Calculated properties

| Compound | Space group | Case | Theory | Remark | Result |
|---|---|---|---|---|---|
| LaCo5Al2 | I4/mmm | - | PET-OMat-S (machine-learned potential) | - | formation energy -0.07 eV atom⁻¹ |
| AuIn2 | Fm-3m | - | DFT-PBEsol | - | density of states within about 0.2 eV of the Fermi energy 0.343 states/eV per atom; mean carrier speed at the Fermi energy 11.60 10⁵ m/s |
| lead monoselenide (PbSe) | P4/nmm | - | rVV10 | without LO-TO splitting | highest-frequency Γ mode without LO–TO splitting 101 cm⁻¹ |
| BiSbGeO5 | Cm | uniaxial strain ε = +1.6% along [001] | DFT-r2SCAN | - | min. optical phonon freq. at Γ (imag. as negative) 17.18 cm⁻¹; mean high-frequency relative permittivity 4.691; n_∞ (orientational average) 2.166 |
| CrSnO4 | Cmmm | - | PBEsol+DMFT | - | highest long-lived on-site d-electron moment in the paramagnetic (PM) phase 2.006 μB; highest instantaneous on-site magnetic moment of the d electrons 2.348 μB |
| AgGaSiSe4 | I-4 | - | PET-OMat-S (machine-learned potential) | - | atomic volume 25.6 Å3/atom |
| YNbSe4 | C2/c | - | TPSS | - | density of states within about 0.4 eV of the Fermi energy 0.119 states/eV per atom |
| CrSe2 | P-3m1 | - | rVV10 | - | total magnetic moment per atom 0.74 μB/atom |